Crystal	Space group	Case	Method	Remark	Result
MgCd2O3	Cmc21	-	r2SCAN	-	lattice thermal conductivity in its best direction at 300 K by the Boltzmann equation in r2SCAN 11.18 W/(m K)
telluronevskite (Bi3TeSe2)	P-3m1, trigonal	temperature: 300	r²SCAN+rVV10	without scattering by electrons; metallic, and in good metals electrons carry most of the heat; the lattice part leaves out scattering by electrons, so may be too high	lattice thermal conductivity in its best direction at 300 K by the Boltzmann equation in r2SCAN 1.70 W/(m K); mean lattice thermal conductivity with one isotope of each element at 300 K by the Boltzmann equation in r2SCAN 1.25 W/(m K)
Ba3AlAs3	Cmce, orthorhombic	-	r2SCAN	-	lattice thermal conductivity in its best direction at 300 K by the Boltzmann equation in r2SCAN 1.10 W/(m K)
CuCdGaS3	Cm, monoclinic	-	r2SCAN	-	lattice thermal conductivity in its best direction at 300 K by the Boltzmann equation in r2SCAN 7.25 W/(m K); rise in the lattice thermal conductivity in r2SCAN at 300 K with one isotope of each element 1.62 %
chalcopyrite MgSiAs2	-	-	r2SCAN	-	lattice thermal conductivity in its best direction at 300 K by the Boltzmann equation in r2SCAN 21.37 W/(m K)
Ca3AlAs3	Pnma, orthorhombic	-	r2SCAN	-	lattice thermal conductivity in its best direction at 300 K by the Boltzmann equation in r2SCAN 3.68 W/(m K)
La2GaN3	C2/c, monoclinic	temperature: 300	r2SCAN	-	lattice thermal conductivity in its best direction at 300 K by the Boltzmann equation in r2SCAN 2.86 W/(m K); mean lattice thermal conductivity with one isotope of each element at 300 K by the Boltzmann equation in r2SCAN 2.71 W/(m K); share of the heat-carrying phonons' scattering that is by four-phonon collisions at 300 K by the Boltzmann equation in r2SCAN 8.6 %; free path beyond which half of the heat is carried at 300 K by the Boltzmann equation in r2SCAN 30.9 nm; lattice thermal conductivity along a at 300 K by the Boltzmann equation in r2SCAN 2.72 W/(m K); lattice thermal conductivity along b at 300 K by the Boltzmann equation in r2SCAN 2.60 W/(m K)
BaCaMgP2	Cmc21, orthorhombic	-	r²SCAN+rVV10	-	lattice thermal conductivity in its best direction at 300 K by the Boltzmann equation in r2SCAN 3.40 W/(m K)